Calculated properties

r²SCAN+rVV10 gives the reaction O-SiMe2(NMe2)* + NH2 → O-SiMe(NMe2)(CH2)* + NH3 (hydrogen abstraction by a radical; following O-H* + SiMe2(NMe2)2 → O-SiMe2(NMe2)* + HNMe2; the grafted Si is bonded to one O of the surface) on α-cristobalite SiO2(101) with 4.9 Q3 silanols (single Si-OH) per nm² (1.63 nm² surface cell) a change in activation energy on including ZPE, with the adsorbed state as the initial state of -0.08 eV, a ZPE contribution to the saddle-point energy relative to the separated reactants of -0.02 eV, a zero-point energy correction to the adsorption energy before reaction of 0.06 eV and a zero-point energy correction to the reaction energy from the separated reactants to the separated products of 0.05 eV. HSE06 on r²SCAN geometries gives an O atom (bonded to 2 In, 1 Ga and 1 Zn; 3.88 Å from the defect) at interstitial H (charge -1; as H on metal; nearest metals Zn at 1.6 Å, Zn at 1.7 Å, Ga at 2.7 Å, Zn at 3.1 Å and In at 3.1 Å) in low-density amorphous structure of InGaZnO4 at 5.24 grams per cubic centimetre (remark: such values missed their lab check; a learned potential made the glass; usually not the lowest form at this charge; the sign means little, as η is near 1) a C_Q(¹⁷O) of -2.90 MHz.